Computed values

adsorbed NH<sub>2</sub>NH on Ru(0001) with preadsorbed CO at 9.8 per nm², slab cell with a surface area of 1.02 nm² by rev-vdW-DF2 (remark: this method missed its lab check on clean surfaces) => formation energy (against NH3(g) and H2(g)) -0.35 eV, change in adsorption energy from the clean surface (positive if weaker) -0.39 eV
BH2 adsorbed on Ir(111) precovered with 1.9 hfac per nm², 1.61 nm² cell, hfac: hexafluoroacetylacetonate by optB88-vdW//rev-vdW-DF2 (remark: the same calculation in rev-vdW-DF2 missed its lab check on clean surfaces) => formation energy (against BH3(g) and H2(g)) -1.96 eV
NH<sub>2</sub>/Rh(211) precovered with hfac at a density of 1.7 nm⁻², 1.78 nm² cell, hfac: hexafluoroacetylacetonate by rev-vdW-DF2 (remark: this method missed its lab check on clean surfaces; the layer has a lower arrangement that the search missed; the search may have missed a lower arrangement of the layer) => formation energy (against NH3(g) and H2(g)) -1.08 eV
adsorbed COOH on Mo(110) with preadsorbed (CH<sub>3</sub>)<sub>3</sub>CN at 2.9 per nm², slab cell with a surface area of 1.75 nm² by rev-vdW-DF2 (remark: this method missed its lab check on clean surfaces) => formation energy (against H2O(g), CH4(g) and H2(g)) 0.72 eV
Ni(PF3)2 adsorbed on Al-terminated Ni2Al3(10-11) by RPBE//rev-vdW-DF2 (remark: the same calculation in rev-vdW-DF2 missed its lab check) => formation energy (against Ni(s), HF(g), PH3(g) and H2(g)) -4.35 eV
CH3CHCHC adsorbed on Pt(111) by RPBE//rev-vdW-DF2 (remark: the same calculation in rev-vdW-DF2 missed its lab check) => formation energy (against CH4(g) and H2(g)) 4.53 eV